Task: estimate the r²SCAN result for tetragonal Na₅Ba₄SrMg₅Ga₅Se₂₀ in I-4.
Answer: density 4.28 g/cm^3, energy above the convex hull of competing phases 28 meV/atom and E_coh 3.68 eV atom⁻¹

Q: What does r²SCAN give for trigonal Mg₆GaSi₂ in P-3m1?
A: The density is 2.33 g/cm^3, the energy above the convex hull of competing phases is 25 meV/atom, the E_coh is 2.66 eV atom⁻¹ and the total density of states (TDOS) at EF is 0.22 per eV per atom.

Task: estimate the r2SCAN+rVV10 result for orthorhombic Au₄SiSe₄ in Pban.
Answer: density 7.79 g/cm^3 and E_coh 3.57 eV atom⁻¹

Task: estimate the r²SCAN result for Mg4P10Te in F-43m.
Answer: density 2.47 g/cm^3, energy above the convex hull of competing phases 244 meV/atom and E_coh 3.14 eV atom⁻¹

Task: estimate the r²SCAN result for V4ZnGa9 in Cmmm.
Answer: density 6.91 g/cm^3, energy above the convex hull of competing phases 3 meV/atom, E_coh 3.55 eV atom⁻¹ and total density of states (TDOS) at EF 0.49 per eV per atom

Task: estimate the rev-vdW-DF2 result for Ta3C in Immm.
Answer: density 15.21 g/cm^3, energy above the convex hull of competing phases 178 meV/atom and total density of states (TDOS) at EF 0.62 per eV per atom

Task: estimate the r2SCAN+rVV10 result for KAgS in Pnma.
Answer: density 3.25 g/cm^3, energy above the convex hull of competing phases 18 meV/atom and E_coh 3.16 eV atom⁻¹

Q: What does r²SCAN give for monoclinic Zr₅Ta₂Nb₅O₅N₁₅ in Cm?
A: The density is 6.08 g/cm^3, the energy above the convex hull of competing phases is 9 meV/atom and the E_coh is 6.93 eV atom⁻¹.

Q: What does r2SCAN+rVV10 give for YScTe6 in Pmmn?
A: The density is 6.42 g/cm^3, the energy above the convex hull of competing phases is 38 meV/atom, the E_coh is 3.90 eV atom⁻¹ and the total density of states (TDOS) at EF is 0.23 per eV per atom.

Q: What does r²SCAN give for Cd4SeS3 in P-43m?
A: The density is 4.95 g/cm^3, the energy above the convex hull of competing phases is 7 meV/atom and the E_coh is 2.75 eV atom⁻¹.

Task: estimate the r²SCAN result for Al2Zr5N8 in P-3m1.
Answer: density 5.91 g/cm^3, energy above the convex hull of competing phases 100 meV/atom, E_coh 6.63 eV atom⁻¹ and total density of states (TDOS) at EF 0.11 per eV per atom

Task: estimate the r²SCAN result for Zr2Si2AsSe in P4mm.
Answer: density 5.93 g/cm^3, energy above the convex hull of competing phases 47 meV/atom, E_coh 5.35 eV atom⁻¹ and total density of states (TDOS) at EF 0.28 per eV per atom